DFT results

With DFT (r2SCAN), we obtain for wurtzite-stannite Li2CdGeS4 a net spin moment of 0.00 Bohr magnetons per atom.
Calculations on ScTi2NbB4 (Pmm2, orthorhombic) with DFT (r2SCAN) (remark: the magnetic order is undecided) yield a net spin moment of 0.16 Bohr magnetons per atom.
Calculations on In3TeI (Cmcm, orthorhombic) with r2SCAN+rVV10 yield a net spin moment of 0.00 Bohr magnetons per atom.
Calculations on K2MgH4 (I4/mmm, tetragonal) with DFT (r2SCAN) yield a net spin moment of 0.00 Bohr magnetons per atom.
Calculations on LiPdCuH2 (R3m, rhombohedral) with DFT (r2SCAN) yield a net spin moment of 0.00 Bohr magnetons per atom.
Calculations on KNa4In2 (Pmmn) with r2SCAN+rVV10 yield a net spin moment of 0.00 Bohr magnetons per atom.
Calculations on SrRuSi3 (I4mm, tetragonal) with DFT (PBE) yield a net spin moment of 0.00 Bohr magnetons per atom.
With DFT (r2SCAN), we obtain for Tl2CdZrS4 (C2/c) a net spin moment of 0.00 Bohr magnetons per atom.
Calculations on Cu4HfTe4 (P-43m, cubic) with r2SCAN+rVV10 yield a net spin moment of 0.00 Bohr magnetons per atom.
Calculations on ordered Mg0.5Zn0.5Pd (P4/mmm, tetragonal) with DFT (PBEsol) yield a net spin moment of 0.00 Bohr magnetons per atom.
Calculations on Ba2W3As3 (P-6m2, hexagonal) with r2SCAN+rVV10 yield a net spin moment of 0.00 Bohr magnetons per atom.
With r2SCAN+rVV10, we obtain for KNa2Nb3O9 (P3c1, trigonal) a net spin moment of 0.00 Bohr magnetons per atom.
With r2SCAN+rVV10, we obtain for SrThN2 (I41/amd, tetragonal) a net spin moment of 0.00 Bohr magnetons per atom.
Calculations on LiCa2SiN3 (C2/c, monoclinic) with DFT (r2SCAN) yield a net spin moment of 0.00 Bohr magnetons per atom.
With r2SCAN+rVV10, we obtain for CsRbBr5Cl (P21, monoclinic) a net spin moment of 0.00 Bohr magnetons per atom.
Calculations on Ca2H2Br (P-3m1) with r2SCAN+rVV10 yield a net spin moment of 0.11 Bohr magnetons per atom.